At the HISS level, the (110) surface plane of monoclinic yttrium vanadium oxide (Y2V2O7) (C2/m) (10.7 Å film) (remark: doubtful: the cells may be in different spin or electronic states, so their differences needn't come from the stated change) shows a calculated VBM–CBM gap of 2.0 eV.
According to hybrid DFT (HSE06), tetragonal IrPtNi2Al4 intermetallic (I4mm) has a calculated VBM–CBM gap of 0.0 eV.
At the HSE06+D3(BJ) level, a two-dimensional crystal of orthorhombic BiFS (Pnma) (1 layer) shows a calculated VBM–CBM gap of 2.9 eV.
According to DFT (LDA), the (100) surface plane of tetragonal ClMoO5PRb (P4/nmm) (9.7 Å film) (remark: doubtful: the gap is so narrow that the bands may be crossed or inverted) has a calculated VBM–CBM gap of 0.1 eV.